RaMn2OsO6 in P1 | r2SCAN meta-GGA | enthalpy of formation -1.93 eV per atom
K2Hg2NiSe4 (potassium mercury nickel selenide) in C2/m | r2SCAN+rVV10 | enthalpy of formation -0.56 eV per atom
SiBN2 in P2_1/c | r2SCAN meta-GGA | enthalpy of formation -1.12 eV per atom
Mn2BeAs2 (manganese beryllium arsenide) in P4_2/nmc | r2SCAN meta-GGA | enthalpy of formation -0.28 eV per atom
MoNi8 intermetallic in P-31m | DFT (PBE) | enthalpy of formation -0.03 eV per atom
Bi2Ba6AsN in Fm-3m | r2SCAN+rVV10 | enthalpy of formation -1.04 eV per atom
KSrH3 in P4/nmm | DFT (PBE) | enthalpy of formation -0.35 eV per atom
CaCo4O5 (calcium cobalt oxide) in I-4 | r2SCAN+U | enthalpy of formation -1.58 eV per atom
TaF3 in P-1 | r2SCAN+rVV10 | enthalpy of formation -2.84 eV per atom
aluminum oxyfluoride in P2_1/c | HSE06+D3 | enthalpy of formation -3.37 eV per atom
BBi3N in P2, NSP calculation | r2SCAN meta-GGA | enthalpy of formation -0.52 eV per atom
PrPd2Si2 (praseodymium palladium silicide) in I4/mmm | DFT (PBE) | enthalpy of formation -0.93 eV per atom
Si2P2S in Cc | HSEsol | enthalpy of formation -0.31 eV per atom
Na2Be3H8 (sodium beryllium hydride) in C2 | r2SCAN meta-GGA | enthalpy of formation -0.19 eV per atom
Sr2Fe2O5 (strontium iron oxide) in I4/mmm | r2SCAN+U | enthalpy of formation -2.28 eV per atom; vs observed: Sr2Fe2O5 (Ima2): formation enthalpy = -509.6 kcal/mol (298 K)
PtGeF6 in R-3 | r2SCAN meta-GGA | enthalpy of formation -1.98 eV per atom